DFT results

AlMnF₅ (C2/c)
functional: r²SCAN+U
mean on site force constant (Mn): 155 N/m
mean on site force constant (Al): 398 N/m
mean on site force constant (F): 148 N/m

HfPbTl₂S₄ (C2/c)
functional: r²SCAN+rVV10
mean on site force constant (Tl): 29 N/m
mean on site force constant (Pb): 61 N/m
mean on site force constant (Hf): 155 N/m
mean on site force constant (S): 92 N/m

AuAs₂F₁₂ (P1̄)
functional: r²SCAN+rVV10
mean on site force constant (Au): 212 N/m
mean on site force constant (As): 806 N/m
mean on site force constant (F): 191 N/m

chromic arsenate (CrAsO₄) (Pnma)
functional: r²SCAN+U
mean on site force constant (Cr): 354 N/m
mean on site force constant (As): 741 N/m
mean on site force constant (O): 289 N/m

AuP (Imma)
functional: r2SCAN
mean on site force constant (Au): 112 N/m
mean on site force constant (P): 266 N/m

TaY₃O₇ (P1̄)
functional: r2SCAN
mean on site force constant (Y): 225 N/m
mean on site force constant (Ta): 480 N/m
mean on site force constant (O): 199 N/m

AlScBa₂Te₅ (Cmc2₁)
functional: r²SCAN+rVV10
mean on site force constant (Ba): 62 N/m
mean on site force constant (Sc): 86 N/m
mean on site force constant (Al): 124 N/m
mean on site force constant (Te): 82 N/m

NpNiBaS₃ (Cmcm)
functional: r2SCAN
mean on site force constant (Ba): 67 N/m
mean on site force constant (Ni): 78 N/m
mean on site force constant (Np): 188 N/m
mean on site force constant (S): 111 N/m